Relaxed structures from a DFT study of interstitial H near the interface of amorphous Al2O3 on bixbyite In2O3(001)

They can include metastable forms and reference structures, such as a clean host or a free molecule. Learned potentials proposed many of the starting structures, and made any amorphous part.

A periodic cell (Al44HIn48O138, charge -1), relaxed in r2SCAN:
231
Lattice="10.1571 0 0 0 10.1571 0 0 0 26.5713" pbc="T T T"
O 6.511 4.064 0.074
O 1.959 4.523 0.238
O 3.884 9.481 0.316
In 2.677 7.78 0.93
In 0.212 9.838 1.05
In 7.878 2.709 1.091
In 0.088 4.972 1.064
In 7.605 7.762 1.128
In 5.29 0.582 1.227
In 2.711 2.801 1.219
In 5.357 5.447 1.245
O 9.312 1.252 2.06
O 1.2 6.453 2.113
O 6.305 9.106 2.108
O 4.214 4.037 2.196
O 4.009 6.806 2.305
O 9.077 8.667 2.442
O 1.723 9.174 2.383
O 3.67 1.35 2.525
O 8.74 4.149 2.453
O 6.799 6.349 2.505
O 6.509 1.76 2.586
O 1.378 3.65 2.658
In 7.816 0.128 3.293
In 2.664 5.271 3.283
In 9.972 2.691 3.649
In 0.474 7.759 3.637
In 4.937 2.689 3.744
In 5.515 7.77 3.66
In 2.668 0.158 3.961
In 7.795 5.235 4.046
O 8.709 1.293 4.832
O 1.332 1.708 4.809
O 6.454 3.687 4.821
O 9.104 6.815 4.795
O 4.001 8.738 4.756
O 6.796 9.199 4.837
O 3.684 4.185 4.865
O 1.722 6.342 4.872
O 9.22 4.034 5.242
O 6.315 6.448 5.22
O 1.255 9.107 5.19
O 4.088 1.355 5.273
In 0.068 0.459 6.124
In 2.677 2.793 6.131
In 7.79 2.717 6.233
In 5.236 4.915 6.241
In 0.152 5.58 6.224
In 2.68 7.753 6.203
In 7.745 7.774 6.209
In 5.253 9.984 6.193
H 2.509 0.394 6.996
O 6.372 1.37 7.186
O 1.254 3.981 7.227
O 4.106 6.45 7.211
O 9.171 9.112 7.178
O 1.886 1.044 7.4
O 3.611 9.25 7.543
O 9.203 1.714 7.622
O 6.798 4.128 7.565
O 8.731 6.356 7.556
O 6.397 8.759 7.623
O 4.007 3.658 7.654
O 1.343 6.791 7.652
In 7.759 0.167 8.415
In 2.692 5.238 8.454
In 5.561 2.705 8.773
In 0.43 2.776 8.812
In 4.867 7.796 8.758
In 9.954 7.778 8.765
In 7.744 5.271 9.101
In 2.702 0.128 9.245
O 9.07 3.699 9.902
O 6.412 6.839 9.858
O 1.327 8.746 9.927
O 8.724 9.219 9.947
O 6.789 1.288 9.957
O 4.007 1.734 9.958
O 1.69 4.149 10.011
O 3.632 6.383 9.986
O 1.228 1.381 10.274
O 6.34 4.068 10.314
O 9.186 6.455 10.351
O 4.117 9.126 10.366
In 7.759 2.728 11.302
In 0.116 4.909 11.336
In 5.243 5.614 11.299
In 2.674 7.8 11.336
In 7.719 7.804 11.294
In 0.1 10.01 11.309
In 5.208 0.541 11.353
In 2.67 2.701 11.358
O 4.132 4.039 12.196
O 6.28 9.139 12.267
O 9.183 1.386 12.387
O 1.221 6.438 12.383
O 6.794 6.379 12.631
O 6.423 1.821 12.673
O 8.739 4.127 12.669
O 4.021 6.875 12.721
O 9.083 8.783 12.667
O 1.668 9.211 12.674
O 1.348 3.652 12.772
O 3.612 1.312 12.859
In 7.676 0.138 13.45
In 2.725 5.272 13.403
In 0.383 7.759 13.818
In 4.912 2.748 13.874
In 9.981 2.739 13.936
In 5.51 7.761 13.949
In 7.864 5.328 14.171
In 2.558 0.073 14.292
O 3.814 4.258 14.839
O 8.908 7 14.907
O 6.966 8.984 14.919
O 4.144 9.045 15.031
O 1.062 1.423 15.106
O 6.714 3.583 15.105
O 8.678 1.136 15.224
O 5.786 1.255 15.232
O 6.093 6.164 15.282
O 2.131 6.295 15.268
O 9.338 4.18 15.361
O 1.103 8.912 15.469
Al 7.244 2.01 15.797
Al 7.992 8.094 15.972
Al 4.769 0.142 16.111
Al 10.133 0.188 16.111
O 3.34 1.173 16.303
Al 6.022 4.75 16.27
Al 3.054 4.947 16.3
O 1.6 3.885 16.445
Al 1.91 2.1 16.74
Al 0.057 4.795 16.737
Al 1.679 7.333 16.671
O 9.134 9.077 16.949
O 4.631 4.101 17.139
O 0.124 6.525 17.224
O 7.463 4.885 17.403
O 7.062 7.615 17.379
O 0.621 1.093 17.55
O 7.304 2.064 17.565
O 5.574 9.897 17.601
O 2.865 6.145 17.65
O 1.469 8.525 18.037
O 9.761 3.951 18.333
Al 8 3.479 18.415
Al 7.588 6.326 18.412
Al 9.872 8.134 18.372
O 2.449 2.779 18.486
Al 4.168 3.2 18.565
Al 5.853 8.302 18.59
Al 6.518 0.813 18.721
O 4.144 8.011 19.003
Al 0.757 0.706 19.281
O 5.016 1.817 19.384
Al 1.092 3.592 19.363
Al 3.373 6.234 19.402
O 6.199 6.592 19.404
Al 2.598 8.725 19.37
O 8.899 6.955 19.459
O 6.819 9.407 19.612
O 9.746 9.533 19.625
O 6.927 3.907 19.721
O 4.283 4.567 19.662
O 2.458 0.278 19.773
O 7.723 1.445 20.041
O 0.301 2.193 20.174
O 1.878 4.874 20.272
O 2.101 7.322 20.299
Al 5.942 5.31 20.595
Al 8.238 9.832 20.667
Al 3.937 1.019 20.771
Al 6.489 2.565 20.913
O 4.289 6.269 21.215
Al 8.567 6.784 21.26
Al 3.688 4.249 21.422
O 3.106 2.483 21.51
Al 9.263 2.268 21.562
Al 1.659 6.168 21.642
O 5.542 1.221 21.73
O 7.31 5.674 21.728
O 5.447 3.944 21.785
O 7.9 8.37 21.8
O 3.74 9.499 21.762
O 9.168 0.54 22.019
O 10.049 6.115 22
O 7.76 2.951 22.099
Al 3.99 7.726 22.193
O 0.151 3.393 22.498
O 2.503 4.683 22.702
Al 1.831 2.86 22.809
O 1.493 0.975 22.921
O 2.396 7.362 22.853
Al 6.936 4.237 23.079
Al 2.934 0 23.189
Al 6.947 8.293 23.343
Al 0.011 0.08 23.395
Al 9.948 4.953 23.401
Al 5.738 1.187 23.475
O 5.221 7.752 23.48
O 0.105 8.572 23.932
O 6.91 10.024 23.969
O 4.112 0.923 24.105
O 6.166 2.737 24.147
O 6.12 5.401 24.146
O 8.425 4.664 24.163
O 7.95 7.361 24.422
O 0.852 5.874 24.545
Al 1.752 7.714 24.534
O 1.67 3.148 24.584
O 2.488 9.364 24.643
O 9.503 1.064 24.768
Al 4.832 6.365 24.878
Al 2.334 4.877 25.125
O 4.115 4.592 25.285
Al 7.478 5.779 25.269
Al 7.936 0.361 25.363
O 3.136 6.816 25.419
Al 9.445 7.767 25.378
Al 0.481 2.259 25.565
Al 5.28 3.285 25.561
Al 3.234 0.488 25.735
O 6.019 6.746 26.267
O 0.88 8.069 26.294
O 8.613 9.151 26.282
O 4.233 2.022 26.409
O 1.608 1.18 26.507
O 6.946 1.193 26.487
O 9.597 3.24 26.532
O 8.792 6.342 26.527

A periodic cell (Al44HIn48O138, charge +1), relaxed in HSE06:
231
Lattice="10.1571 0 0 0 10.1571 0 0 0 26.5713" pbc="T T T"
O 9.573 3.171 0.007
O 6.497 3.954 0.193
O 1.941 4.506 0.191
O 3.854 9.433 0.355
In 2.649 7.727 0.909
In 0.085 4.936 1.011
In 7.87 2.656 1.143
In 7.59 7.72 1.131
In 0.196 9.798 1.073
In 2.704 2.797 1.184
In 5.296 5.387 1.177
In 5.265 0.534 1.256
O 9.3 1.205 2.124
O 1.172 6.395 2.13
O 6.301 9.065 2.137
O 4.178 4.018 2.234
O 3.979 6.756 2.289
O 1.694 9.124 2.413
O 8.756 4.117 2.482
O 6.753 6.296 2.495
O 9.049 8.632 2.475
O 3.649 1.323 2.564
O 6.483 1.698 2.646
O 1.382 3.596 2.655
In 7.811 0.102 3.329
In 2.633 5.218 3.289
In 0.467 7.728 3.627
In 5.496 7.709 3.612
In 4.904 2.676 3.736
In 9.983 2.658 3.651
In 2.63 0.133 3.957
In 7.784 5.22 4.022
O 3.974 8.682 4.715
O 1.347 1.68 4.83
O 6.435 3.674 4.841
O 9.095 6.795 4.802
O 8.733 1.272 4.884
O 3.648 4.12 4.91
O 1.718 6.332 4.871
O 6.775 9.158 4.854
O 9.224 4.04 5.238
O 6.312 6.44 5.228
O 1.238 9.093 5.202
O 4.137 1.337 5.327
In 5.168 9.805 6.146
In 0.137 0.477 6.208
In 2.646 2.711 6.215
In 7.834 2.764 6.221
In 5.209 4.912 6.229
In 0.151 5.585 6.217
In 2.639 7.748 6.205
In 7.761 7.772 6.201
H 5.411 1.885 6.428
O 6.106 1.523 7.018
O 1.245 4.038 7.216
O 4.1 6.447 7.201
O 9.185 9.108 7.193
O 3.618 9.178 7.531
O 1.672 1.279 7.582
O 9.035 1.704 7.649
O 6.792 4.127 7.576
O 8.725 6.37 7.554
O 1.33 6.796 7.647
O 6.412 8.841 7.631
O 4.014 3.67 7.667
In 2.675 5.245 8.446
In 7.808 0.117 8.463
In 0.48 2.7 8.773
In 4.856 7.803 8.765
In 9.966 7.767 8.779
In 5.535 2.802 8.861
In 2.665 0.173 9.1
In 7.771 5.269 9.102
O 6.776 1.317 9.836
O 6.42 6.853 9.833
O 4.004 1.75 9.939
O 9.113 3.673 9.867
O 1.335 8.763 9.886
O 1.702 4.132 9.985
O 3.636 6.396 9.966
O 8.752 9.197 9.966
O 6.382 4.106 10.337
O 9.195 6.434 10.334
O 4.079 9.172 10.299
O 1.248 1.369 10.35
In 5.181 0.542 11.321
In 7.803 2.729 11.281
In 0.147 4.893 11.32
In 5.249 5.646 11.305
In 2.683 7.836 11.309
In 7.737 7.796 11.309
In 0.138 10.005 11.33
In 2.667 2.698 11.361
O 4.128 4.066 12.167
O 6.299 9.166 12.205
O 9.175 1.389 12.366
O 1.242 6.447 12.354
O 6.412 1.831 12.576
O 8.762 4.138 12.65
O 6.804 6.386 12.615
O 4.032 6.902 12.689
O 9.107 8.784 12.651
O 1.695 9.212 12.657
O 3.62 1.336 12.841
O 1.36 3.671 12.762
In 7.674 0.155 13.423
In 2.738 5.294 13.405
In 4.931 2.772 13.833
In 0.409 7.761 13.816
In 9.992 2.754 13.938
In 5.51 7.766 13.947
In 7.887 5.329 14.174
In 2.552 0.099 14.287
O 3.879 4.31 14.823
O 8.933 6.996 14.88
O 6.988 8.972 14.853
O 4.17 9.103 14.98
O 1.063 1.449 15.092
O 6.727 3.599 15.064
O 8.679 1.149 15.184
O 5.815 1.288 15.156
O 6.125 6.17 15.259
O 2.138 6.31 15.252
O 9.364 4.182 15.364
O 1.11 8.947 15.421
Al 7.263 2.033 15.782
Al 8 8.092 15.929
Al 4.778 0.212 16.055
Al 10.147 0.198 16.096
Al 6.01 4.743 16.241
O 3.343 1.217 16.269
Al 3.096 4.969 16.301
O 1.639 3.915 16.444
Al 1.72 7.321 16.687
Al 1.914 2.13 16.762
Al 0.079 4.789 16.761
O 9.133 9.076 16.9
O 4.636 4.099 17.153
O 0.172 6.519 17.236
O 7.045 7.643 17.338
O 7.461 4.891 17.374
O 0.623 1.105 17.54
O 7.325 2.107 17.545
O 5.638 9.996 17.513
O 3.025 6.234 17.605
O 1.438 8.556 17.989
Al 9.837 8.136 18.329
Al 8.011 3.511 18.423
O 9.785 3.975 18.372
Al 7.464 6.325 18.383
O 2.42 2.818 18.52
Al 5.868 8.437 18.468
Al 4.144 3.235 18.604
Al 6.521 0.88 18.707
O 4.183 8.216 18.928
O 5.954 6.512 19.233
Al 0.728 0.713 19.281
Al 3.786 6.418 19.309
Al 2.578 8.756 19.297
O 4.994 1.829 19.382
O 8.775 6.973 19.415
Al 1.09 3.588 19.473
O 6.825 9.438 19.557
O 9.725 9.524 19.608
O 6.902 3.93 19.705
O 4.204 4.59 19.713
O 2.422 0.277 19.777
O 7.694 1.465 20.029
O 2.2 7.257 20.123
O 0.263 2.179 20.2
O 1.816 4.723 20.618
Al 5.899 5.296 20.604
Al 8.216 9.871 20.649
Al 3.928 1.014 20.779
Al 6.489 2.579 20.918
O 4.378 6.359 21.192
Al 8.505 6.831 21.228
O 3.085 2.432 21.53
Al 3.619 4.219 21.492
Al 1.569 6.307 21.456
Al 9.303 2.288 21.636
O 5.543 1.226 21.736
O 7.261 5.724 21.683
O 5.437 3.941 21.785
O 7.85 8.411 21.783
O 3.731 9.495 21.777
O 10.007 6.179 21.94
O 9.151 0.548 22.03
O 7.777 2.988 22.09
Al 4 7.733 22.216
O 0.207 3.401 22.568
O 2.363 7.308 22.754
Al 1.885 2.811 22.916
O 1.47 0.941 22.954
Al 6.91 4.235 23.081
O 2.783 4.473 23.06
Al 2.925 10.153 23.197
Al 6.919 8.324 23.34
Al 10.145 0.057 23.404
Al 9.953 4.991 23.355
Al 5.707 1.193 23.483
O 5.211 7.756 23.518
O 0.116 8.55 23.939
O 6.878 10.034 23.993
O 4.088 0.916 24.132
O 8.422 4.717 24.116
O 6.154 2.731 24.174
O 6.109 5.397 24.158
O 7.947 7.415 24.418
O 0.882 5.847 24.493
Al 1.752 7.641 24.479
O 2.512 9.293 24.624
O 1.679 3.011 24.688
O 9.472 1.016 24.794
Al 4.845 6.363 24.906
Al 2.404 4.775 25.026
Al 7.498 5.839 25.211
Al 7.904 0.333 25.39
O 3.144 6.784 25.368
Al 9.453 7.783 25.389
O 4.199 4.601 25.543
Al 0.45 2.184 25.612
Al 5.308 3.22 25.636
Al 3.208 0.422 25.75
O 6.058 6.731 26.283
O 0.879 8.049 26.314
O 8.609 9.136 26.325
O 6.926 1.144 26.543
O 4.216 1.955 26.451
O 8.798 6.336 26.509
O 1.568 1.095 26.568

A periodic cell (Al88HIn96O276, charge +1), relaxed in HSE06:
461
Lattice="10.1571 10.1571 0 -10.1571 10.1571 0 0 0 26.5713" pbc="T T T"
O -0.601 3.195 0.003
O -8.583 11.281 0.026
O -0.557 13.36 -0.002
O -3.737 3.959 0.187
O 1.937 4.506 0.192
O -3.637 14.151 0.176
O 3.859 9.461 0.343
O 1.951 14.639 0.257
O -6.287 9.467 0.376
In 2.66 7.75 0.913
In 0.09 4.941 1.034
In -7.483 7.759 0.95
In -2.307 2.672 1.134
In 7.591 7.732 1.143
In -2.543 7.75 1.14
In 0.214 9.832 1.07
In -2.267 12.834 1.131
In 0.085 15.102 1.068
In 0.197 19.964 1.085
In 2.705 2.811 1.202
In 5.303 5.414 1.194
In 5.274 10.71 1.247
In 2.713 12.932 1.232
In -4.803 5.414 1.264
In -4.872 10.716 1.26
O -0.858 1.22 2.111
O 1.178 6.417 2.127
O -3.84 9.084 2.139
O 6.301 9.08 2.133
O -0.843 11.387 2.117
O 1.195 16.566 2.147
O -5.972 14.192 2.234
O 4.187 14.189 2.246
O -6.15 6.775 2.327
O 3.984 6.78 2.297
O -8.452 9.141 2.424
O 1.708 9.155 2.407
O -1.415 4.126 2.476
O -3.357 6.33 2.521
O -1.089 8.66 2.476
O -1.403 14.283 2.491
O -3.403 16.473 2.507
O -1.097 18.797 2.478
O -6.498 11.499 2.571
O 3.655 11.484 2.551
O -3.659 11.877 2.638
O 6.483 11.869 2.64
O 1.373 3.623 2.662
O 1.381 13.766 2.68
In 2.641 5.239 3.298
In -2.334 10.277 3.332
In 7.815 10.268 3.329
In 2.647 15.383 3.314
In -4.635 7.732 3.642
In 0.481 7.746 3.634
In 5.502 7.749 3.647
In 0.473 17.899 3.646
In -0.18 2.667 3.664
In -5.244 12.847 3.741
In -0.172 12.824 3.676
In 4.908 12.827 3.767
In -7.514 10.305 3.971
In 2.656 10.299 3.986
In -2.375 15.392 4.035
In -2.358 5.213 4.055
O -6.173 8.696 4.726
O 1.361 1.694 4.828
O -1.048 6.803 4.805
O 4 8.716 4.75
O 1.338 11.846 4.841
O -3.716 13.833 4.846
O 6.439 13.839 4.826
O -1.059 16.96 4.804
O 3.656 4.128 4.909
O 1.731 6.35 4.872
O -3.369 9.168 4.86
O 6.779 9.182 4.852
O -1.427 11.437 4.887
O 8.751 11.426 4.867
O 3.652 14.289 4.918
O 1.72 16.501 4.881
O -3.836 6.444 5.242
O 6.316 6.436 5.224
O -8.903 9.106 5.21
O 1.242 9.1 5.202
O -0.936 14.207 5.244
O -0.946 4.027 5.255
O -6.002 11.501 5.326
O 4.083 11.486 5.282
In 0.151 0.494 6.221
In -2.379 2.693 6.225
In 2.66 2.718 6.218
In 0.16 5.582 6.215
In -7.513 7.752 6.217
In -2.385 7.77 6.211
In 2.671 7.776 6.208
In 7.748 7.784 6.205
In -4.981 9.81 6.159
In 5.226 9.965 6.203
In 0.145 10.638 6.213
In -2.32 12.928 6.231
In 2.674 12.857 6.23
In -4.943 15.076 6.235
In 5.218 15.052 6.239
In 0.153 15.75 6.229
H -4.74 12.044 6.432
O -4.047 11.682 7.025
O 1.267 4.052 7.213
O -6.051 6.446 7.2
O 4.093 6.443 7.202
O -0.966 9.11 7.196
O 6.34 11.519 7.175
O 1.25 14.195 7.212
O -0.977 19.278 7.173
O -6.527 9.176 7.539
O 3.633 9.209 7.538
O -1.035 1.729 7.638
O -3.36 4.124 7.556
O -1.424 6.366 7.559
O 1.337 6.81 7.639
O -3.737 8.84 7.636
O 6.404 8.755 7.619
O -8.435 11.443 7.581
O 1.67 11.435 7.589
O -3.361 14.286 7.58
O -1.428 16.526 7.551
O -1.122 11.86 7.65
O -6.131 13.83 7.669
O 4.017 13.823 7.674
O 1.332 16.962 7.655
In 2.678 5.253 8.443
In 7.75 10.33 8.399
In 2.683 15.395 8.441
In -2.34 10.271 8.467
In 0.495 2.707 8.77
In -5.297 7.795 8.767
In -0.185 7.758 8.781
In 4.861 7.804 8.753
In 0.488 12.857 8.771
In 5.573 12.865 8.774
In -0.21 17.953 8.761
In -4.62 12.957 8.865
In -2.388 5.244 9.094
In -7.486 10.33 9.105
In 2.674 10.325 9.105
In -2.382 15.431 9.102
O -3.735 6.843 9.828
O 6.414 6.837 9.839
O -3.378 11.466 9.84
O -1.037 3.671 9.878
O 1.337 8.756 9.891
O 8.726 9.223 9.926
O 6.793 11.457 9.933
O -6.143 11.904 9.949
O 4.011 11.894 9.922
O -1.044 13.826 9.858
O 1.328 18.926 9.884
O 1.71 4.133 9.987
O 3.639 6.391 9.965
O -1.404 9.189 9.969
O 1.704 14.287 9.98
O 3.634 16.552 9.963
O -3.788 4.08 10.3
O -0.962 6.427 10.335
O -6.078 9.167 10.304
O 4.087 9.162 10.312
O -3.772 14.253 10.339
O -0.961 16.601 10.327
O 1.257 1.371 10.353
O 1.249 11.521 10.353
In -2.371 2.728 11.285
In 0.146 4.883 11.32
In -4.907 5.618 11.283
In 5.25 5.638 11.302
In -7.481 7.833 11.304
In -2.42 7.777 11.304
In 2.692 7.828 11.308
In 7.727 7.816 11.278
In 0.143 9.994 11.328
In -4.974 10.689 11.326
In 5.196 10.705 11.321
In 2.681 12.849 11.344
In -2.357 12.875 11.276
In 0.143 15.049 11.303
In 0.118 20.171 11.304
In 2.671 2.693 11.364
O -3.859 9.149 12.205
O 6.294 9.162 12.224
O -6.021 14.209 12.173
O 4.13 14.214 12.163
O 1.237 16.601 12.345
O -0.978 1.39 12.379
O 1.245 6.434 12.357
O -0.986 11.531 12.363
O -3.359 6.367 12.611
O -3.741 11.967 12.588
O 6.417 11.993 12.621
O -1.403 14.286 12.626
O -3.348 16.548 12.601
O -1.059 18.947 12.627
O -1.394 4.133 12.657
O -6.129 6.889 12.679
O 4.035 6.89 12.691
O -1.051 8.77 12.65
O -8.473 9.21 12.657
O 1.692 9.195 12.659
O 1.352 13.819 12.74
O 1.366 3.663 12.77
O -6.537 11.478 12.848
O 3.625 11.482 12.836
In 2.748 5.282 13.405
In -2.482 10.288 13.422
In 7.675 10.313 13.43
In 2.73 15.442 13.385
In 0.402 7.743 13.812
In -5.228 12.898 13.845
In 4.924 12.918 13.846
In 0.397 17.927 13.79
In -0.162 2.743 13.938
In -4.653 7.751 13.939
In 5.53 7.761 13.933
In -0.165 12.897 13.911
In -2.281 15.48 14.145
In -2.274 5.317 14.172
In -7.605 10.238 14.293
In 2.569 10.233 14.275
O 3.894 4.299 14.83
O 3.812 14.413 14.807
O -1.229 17.152 14.849
O -1.234 6.985 14.884
O -3.177 8.956 14.86
O 6.997 8.97 14.868
O -5.999 9.071 14.984
O 4.184 9.078 14.978
O 1.065 1.433 15.099
O -3.425 3.604 15.093
O 1.058 11.573 15.063
O -3.445 13.72 15.057
O 6.13 6.152 15.243
O -1.484 11.285 15.184
O 8.683 11.301 15.199
O -4.361 11.4 15.187
O 5.819 11.445 15.179
O 2.136 16.451 15.249
O -4.042 6.163 15.261
O 2.148 6.287 15.252
O -0.823 14.328 15.315
O -0.786 4.17 15.372
O 1.121 8.917 15.42
O 1.097 19.079 15.434
Al -2.91 12.156 15.778
Al 7.268 12.19 15.793
Al -2.171 8.077 15.942
Al 8.017 8.079 15.932
Al -0.012 0.188 16.104
Al -5.392 10.313 16.091
Al -0.012 10.333 16.078
Al 4.796 10.341 16.053
O 3.345 11.338 16.239
Al -4.161 14.88 16.218
Al -4.121 4.76 16.271
Al 3.103 4.958 16.303
O -6.819 11.342 16.278
Al 3.045 15.088 16.281
O 1.652 3.896 16.45
O 1.585 14.031 16.405
Al 1.733 7.32 16.671
Al 1.912 12.255 16.713
Al 0.032 14.93 16.713
Al 1.654 17.444 16.679
Al 1.921 2.11 16.767
Al 0.098 4.779 16.758
O -1.016 9.058 16.897
O -1.021 19.228 16.918
O 4.631 14.265 17.121
O 0.19 6.511 17.223
O -5.522 14.245 17.157
O 0.088 16.66 17.196
O 7.066 7.619 17.34
O -2.68 4.901 17.407
O -3.106 7.624 17.359
O -2.718 15.02 17.36
O 0.637 1.083 17.55
O 5.659 9.976 17.516
O 0.629 11.243 17.515
O -2.867 12.215 17.544
O 3.037 6.232 17.602
O -4.605 9.908 17.587
O 7.336 12.261 17.559
O 2.829 16.268 17.641
O 1.467 8.557 17.98
O 1.436 18.639 18.034
Al -0.279 8.147 18.329
O -0.417 14.09 18.299
Al -2.128 3.506 18.432
O -0.355 3.969 18.378
Al -2.573 6.348 18.404
Al -2.183 13.632 18.4
Al -2.674 16.452 18.38
Al -0.332 18.281 18.355
O 2.43 2.805 18.529
Al 5.893 8.413 18.475
O 2.444 12.939 18.451
Al -4.321 8.308 18.58
Al -6.007 13.391 18.611
Al 4.166 13.358 18.555
Al -3.666 10.985 18.711
Al 6.539 11.018 18.715
O 4.201 8.212 18.931
O -6.027 7.978 18.973
O 5.973 6.506 19.234
Al 3.794 6.419 19.308
Al -7.567 8.7 19.348
Al 2.599 8.762 19.295
Al -9.405 10.849 19.288
Al 0.746 10.879 19.259
Al 1.081 13.753 19.328
O -3.94 6.611 19.417
O -1.253 6.978 19.433
O -5.151 11.991 19.399
O 5 11.962 19.362
Al 3.319 16.35 19.402
O -1.371 17.104 19.43
Al 1.103 3.578 19.481
O -3.349 9.425 19.588
O 6.842 9.419 19.567
O -0.418 9.541 19.592
O -0.425 19.676 19.617
O -3.218 3.914 19.729
O 4.204 4.596 19.714
O -3.258 14.08 19.701
O 4.285 14.712 19.664
O -7.702 10.406 19.764
O 2.435 10.442 19.775
O -2.448 11.621 20.029
O 7.706 11.602 20.045
O 2.211 7.266 20.123
O 0.284 2.162 20.207
O 0.288 12.364 20.152
O 1.862 15.055 20.213
O 2.112 17.482 20.32
O 1.823 4.728 20.622
Al -4.218 5.313 20.591
Al -1.931 9.851 20.641
Al -4.247 15.46 20.613
Al 8.236 9.852 20.663
Al -6.236 11.159 20.788
Al 3.946 11.182 20.767
Al -3.7 12.729 20.905
Al 6.53 12.732 20.934
O -5.874 6.24 21.223
O 4.394 6.376 21.189
Al -1.644 6.816 21.23
Al -1.597 16.952 21.249
Al 3.715 14.395 21.433
Al 3.614 4.218 21.49
Al 1.573 6.318 21.453
Al -0.917 12.434 21.54
O -7.076 12.588 21.522
O 3.111 12.636 21.516
Al -0.828 2.273 21.647
Al 1.66 16.312 21.639
O -2.865 5.692 21.736
O -4.626 11.378 21.74
O 5.551 11.394 21.735
O -2.872 15.863 21.69
O -2.292 8.398 21.787
O 7.89 8.384 21.795
O -6.413 9.481 21.784
O 3.737 9.514 21.775
O -4.73 14.105 21.782
O 5.471 14.098 21.796
O -0.136 6.178 21.955
O -0.989 10.703 21.999
O 9.17 10.693 22.044
O -0.113 16.277 21.987
O -2.349 2.974 22.112
O -2.421 13.118 22.089
Al -6.174 7.703 22.192
Al 4.011 7.747 22.216
O 0.131 13.55 22.485
O 0.226 3.395 22.574
O 2.478 14.828 22.659
O 2.375 7.314 22.754
Al 1.811 13.024 22.794
Al 1.901 2.796 22.925
O 1.482 11.146 22.94
O 2.401 17.496 22.874
O -8.664 11.081 22.958
Al -3.202 4.253 23.086
O 2.793 4.463 23.067
Al -3.249 14.386 23.082
Al -7.218 10.116 23.22
Al 2.935 10.192 23.188
Al -3.236 8.325 23.337
Al 6.947 8.305 23.345
Al 0.006 0.053 23.422
Al -0.179 4.991 23.364
Al -0.001 10.246 23.387
Al -0.207 15.112 23.388
O -4.942 7.73 23.489
O 5.227 7.762 23.514
Al -4.448 11.356 23.483
Al 5.736 11.35 23.483
O 0.122 8.579 23.933
O -3.27 10.041 23.987
O 6.9 10.025 23.989
O 0.121 18.709 23.972
O -1.704 4.73 24.14
O -6.06 11.066 24.137
O 4.11 11.091 24.126
O -1.739 14.84 24.144
O -4.019 5.393 24.182
O -4.012 12.895 24.177
O 6.18 12.888 24.173
O -4.045 15.554 24.163
O -2.209 7.438 24.435
O -2.198 17.543 24.43
O 0.907 5.856 24.497
Al 1.767 7.662 24.479
O 2.515 9.324 24.606
O 1.646 13.309 24.579
O 0.861 16.014 24.552
Al 1.76 17.842 24.552
O 1.684 3.007 24.695
O -7.652 9.329 24.684
O -0.669 1.018 24.808
O -0.672 11.215 24.77
Al -5.325 6.344 24.898
Al 4.853 6.377 24.91
Al 2.407 4.773 25.028
Al 2.322 15.008 25.148
Al -2.644 5.858 25.221
Al -2.661 15.969 25.241
O 4.105 14.728 25.273
O 3.16 6.821 25.378
Al -0.695 7.817 25.388
Al -2.236 10.521 25.376
Al 7.918 10.487 25.394
Al -0.703 17.923 25.409
O 4.197 4.621 25.545
O 3.139 16.952 25.469
Al 0.45 2.199 25.631
Al 0.474 12.403 25.563
Al -4.844 13.405 25.637
Al 5.259 13.411 25.578
Al 3.223 10.606 25.736
Al -6.939 10.616 25.772
O -4.123 6.714 26.297
O 6.06 6.741 26.288
O 0.889 8.079 26.307
O 8.61 9.129 26.329
O -1.531 9.172 26.322
O 0.881 18.211 26.343
O 4.208 12.146 26.435
O -1.355 6.364 26.519
O -3.215 11.329 26.531
O 1.587 11.309 26.512
O 6.939 11.298 26.542
O -5.931 12.14 26.456
O -1.358 16.487 26.536
